Simulation summary

trigonal Cu6Hf2TaAs6 in No. 162; PET-OMAD-S (machine-learned potential); atomic volume 16.3 A^3/atom